DFT results

According to DFT-LDA, a neutral Te antisite on the Bi site (Te_Bi) (site 2 of 2) in BiScSTe₂ (space group R3m) (30-site supercell, all Δμ = 0 relative to the elemental phases) (remark: doubtful: it includes the strain energy of another functional's geometry) has an E_form of 0.9 eV.
According to DFT (PBE), a neutral O vacancy (6-fold site) in La2O3 (space group P-3m1) (under -1% of biaxial strain in the (0001) plane, 30-atom cell, La-rich) (remark: doubtful: it includes the strain energy of another functional's geometry) has an E_form of 0.9 eV.
According to DFT (PBEsol), a neutral P vacancy (V_P) (site 4 of 5) in Ga₄Al₂P₅Sb (space group P1) (24-site supercell, all Δμ = 0 relative to the elemental phases) has an E_form of 2.8 eV.
At the MACE-MPA-0 (machine-learned potential) level, a neutral Se antisite on the S site (Se_S) in SnSSe (space group P3̄m1) (24-site supercell, all Δμ = 0 relative to the elemental phases) (remark: doubtful: it includes the strain energy of another functional's geometry) shows an E_form of 0.1 eV.
According to r2SCAN+SOC, a neutral Te vacancy (V_Te) (site 5 of 6) in CdZn₅Te₆ (space group P1) (24-site supercell, all Δμ = 0 relative to the elemental phases) (remark: doubtful: it includes the strain energy of another functional's geometry) has an E_form of 3.0 eV.
At the MACE-MPA-0 (machine-learned potential) level, a neutral O vacancy (V_O) (site 2 of 3) in SiO₂ (space group Ima2) (36-atom simulation cell, O-rich chemical potentials) shows an E_form of 6.1 eV.
According to DFT (PBE), a neutral Ga vacancy (V_Ga) in ordered Al₀.₇₅Ga₀.₂₅P (space group P4̄3m) (32-site supercell, all Δμ = 0 relative to the elemental phases) has an E_form of 4.6 eV.
At the PET-OMat-S (machine-learned potential) level, the neutral Ti self-interstitial (Tiᵢ) in BaTiO₃ (space group Cmm2) (30-atom supercell at +2.4% equibiaxial strain parallel to (110), pure elements as reservoirs) shows an E_form of 3.5 eV.